Calculated properties

the gas-phase reaction HfCpCl3 + Si(NH2)(OSiH3)3 → Hf(NH2)CpCl2 + SiCl(OSiH3)3, second reactant: a molecular model of an amino group on oxide; surface modeled: silicon oxynitride; ωB97M-V//ωB97X-D3(BJ) (remark: not checked against measurements); ΔG_r at 1 bar and 400 °C 61.0 kJ/mol